Simulation summary

r²SCAN ΔSCF run on amorphous oxide of In and Ga in the atomic ratio 3:1, O atom (neighbours In at 2.06 Å (which has 5 O), In at 2.09 Å (4 O), In at 2.14 Å (6 O); 3.53 Å from the defect) at an O vacancy (charge +2; the missing O was bonded to 3 In; nearest metals In at 2.5 Å, In at 2.6 Å, In at 2.9 Å, Ga at 3.1 Å and In at 3.2 Å) (remark: not checked against measurements; a learned potential made the glass; includes a lasting rearrangement of the glass; without the cell's charged background, about 0.2 eV higher per unit of positive charge) finished: core-level O 1s binding-energy shift (relative to its element's mean in the defect-free film) = 0.31 eV
binary-encounter-Bethe (BEB) theory on G0W0 levels//ωB97X-D3(BJ) run on gaseous RhI2, name: rhodium diiodide (remark: not checked against measurements; a ground state's spin is unsure) finished: total electron-impact ionization cross section at 70 eV = 16.7 Å², total electron-impact ionization cross section at 100 eV = 15.6 Å², total electron-impact ionization cross section at 200 eV = 11.8 Å², total electron-impact ionization cross section at 500 eV = 6.74 Å², total electron-impact ionization cross section at 1000 eV = 4.04 Å²
DFT-PBEsol run on polar orthorhombic (Pca21) HfO2 with Gd on 6.25% of the cation sites and compensating vacancies on 1.56% of the O sites, (111) film at -2% biaxial strain, one quasi-random Hf30Gd2O63 cell, uniform polarization reversal with the polar and spacer layers swapping roles (remark: the same calculation in r2SCAN+rVV10 missed its lab check; real films switch at far lower fields) finished: intrinsic coercive field from the path's steepest slope (forward) = 6.9 MV/cm, intrinsic coercive field from the path's steepest slope (backward) = 9.2 MV/cm
PBE0-D3(BJ)//ωB97X-D3(BJ) run on gas-phase protolysis Ni(acac)2 + CH3CH(CH3)OH → Ni(CH3CH(CH3)O)(acac) + Hacac, Hacac: acetylacetone (enol), acac: acetylacetonate (remark: the same calculation in ωB97M-V missed its lab check on transition metals' reaction enthalpies; a ground state's spin is unsure) finished: reaction enthalpy at 298 K = 96.8 kJ/mol
DFT-PBEsol run on pristine Mo(110), band of the rock of CH3 bonded to N (the 3rd highest in wavenumber of 4 such; one mode per cell) at the reacting site after the step SiMe3(NMe2) → SiMe3* + NMe2*, lateral cell size 1.1 nm² (remark: not checked against measurements; the product may have lower forms) finished: infrared intensity (per cell, field normal to the surface) = 0.0 km/mol
DD-PBE0 on HSE06 geometries run on α-quartz SiO2, Ga_Si-S_O, charge +2, spin 1/2, about C1 symmetry, nucleus: S with 1 O at 1.58 Å and 1 Si at 2.35 Å, part of the defect and with the most spin finished: net spin on the atom (in its Voronoi cell) = 0.743 electrons
DFT-PBEsol run on Mg and Zr co-doped wurtzite AlN (16.7% and 16.7% of cation sites, respectively), biaxially strained (+3%) (0001) film, single Al32Mg8Zr8N48 SQS, coherent polarization reversal through the layered hexagonal phase (remark: the same calculation in r2SCAN+rVV10 missed its lab check; real films switch at far lower fields) finished: intrinsic coercive field from the path's steepest slope (forward) = 8.7 MV/cm, intrinsic coercive field from the path's steepest slope (backward) = 8.1 MV/cm
r²SCAN-D4/SMD//B3LYP-D4 run on HOCl + Si(SiH3)4 → HCl + Si(SiH3)3(OSiH3) (in water), 1 M in pure H2O, no dissociation, no explicit solvent waters (remark: checked against only a few measurements) finished: Gibbs energy of reaction at 25 °C = -370.0 kJ/mol
optB88-vdW on rev-vdW-DF2 geometries run on clean copper (100) surface, ordered monolayer of the carboxylic acid C12H22O2 (R-COOH → RCOO* + ½ H2, R = undec-10-enyl) (remark: this kind of calculation missed its lab check) finished: packing density with the lowest energy per molecule (out of 3.94, 4.51 and 5.26) = 5.26 molecules/nm²
r²SCAN+rVV10 run on amorphous phase of Y2Si2O7, one Ne atom, at one cell's bottleneck, in a ring of 2 Y, 2 Si and 4 O atoms, centred 1.53 Å from the nearest atom of the undisturbed glass, closest contact Ne to O 2.32 Å, at the transition state (remark: a learned potential made the glass; bonds of the glass change) finished: harmonic wavenumber of the guest with the glass held still (highest mode) = 390 cm-1, harmonic wavenumber of the guest with the glass held still (2nd highest mode) = 310 cm-1
binary-encounter-Bethe (BEB) theory on G0W0 levels//ωB97X-D3(BJ) run on gaseous Hf(CF3)(OMe)3, name: trimethoxo(trifluoromethyl)hafnium (remark: not checked against measurements) finished: total electron-impact ionization cross section at 100 eV = 23.6 Å², total electron-impact ionization cross section at 200 eV = 20.0 Å², total electron-impact ionization cross section at 500 eV = 12.5 Å², total electron-impact ionization cross section at 1000 eV = 7.73 Å²
DFT-r2SCAN run on m-ZrO2, point defect Ir_Zr, total spin moment of 0 μB in the -1 charge state and 1 μB in the -2 charge state (remark: a lower electronic state was found; one charge is never the lowest (negative U); the host also self-traps holes; such energies were too low in their lab check) finished: vertical emission energy if radiative (hole capture at charge -2) = 0.71 eV
r²SCAN on r²SCAN+rVV10 geometries run on clean MgO(100), intact adsorbed SiHCl3, adsorbate coverage of 0.71 per nm² (remark: a bond of the surface opens) finished: shift of the vacuum level by the adsorbate (relative to the adsorbate-free surface) = 0.94 eV
harmonic transition-state theory on RPBE//rev-vdW-DF2 run on reaction IrCp(CO)2* + O* → Ir(cyclo[CCHCHCHCH])(CO)2* + OH* on Ir(211) precovered with 7.7 O per nm², simulation cell of 1.82 nm² in the surface plane (remark: an adsorbed state may be short-lived; may be too fast, as any rise to the separated fragments isn't counted) finished: log10 of the forward rate constant in s⁻¹ (200 °C, per site at unit coverages) = 4.2, log10 of the forward rate constant in s⁻¹ (300 °C, per site at unit coverages) = 5.8, log10 of the forward rate constant in s⁻¹ (400 °C, per site at unit coverages) = 6.9
DFT-HSE06 run on A-type La2O3, Ge_La-Ge_La, ground-state configuration in each charge state (remark: the pair may not be bound; not checked against measurements) finished: transition level above the valence band top at a hydrostatic volume change of -1.5% (+2/0) = 2.916 eV, transition level above the valence band top at a hydrostatic volume change of +1.5% (+2/0) = 2.944 eV, transition level above the valence band top at -2% biaxial strain in the (001) plane (+2/0) = 2.925 eV, transition level above the valence band top at +2% biaxial strain in the (001) plane (+2/0) = 2.844 eV, transition level above the valence band top at -1% strain under uniaxial stress along [100] in the most favourable orientation (+2/0) = 2.943 eV, transition level above the valence band top at +1% strain under uniaxial stress along [100] in the most favourable orientation (+2/0) = 2.993 eV
r²SCAN+rVV10//rev-vdW-DF2 run on Al(C2H5)3 adsorbed on Al-terminated Al3Ta(110) precovered with 15.1 F per nm², 1.4 nm² cell (remark: the same calculation in rev-vdW-DF2 missed its lab check on clean surfaces; the surface itself rearranges; an adsorbed state may be short-lived; it may split as it lands; the layer has a lower arrangement that the search missed; the search may have missed a lower arrangement of the layer; may include a further rebuilding of the surface; it binds differently on the clean surface) finished: change in adsorption energy from the clean surface (positive if weaker) = 0.48 eV